DFT results

crystal; space group; method; formation energy per atom [eV/atom]
Ti4AuIn3; P4/mmm; GGA-PBEsol; -0.27
Br1 Sb1 Te1; P3m1, trigonal; r²SCAN+D3(BJ); -0.49
Be2 Li3 Na1 S4; Cm, monoclinic; r²SCAN+rVV10; -1.35
ZnSbS; Pmn21; r²SCAN; -0.33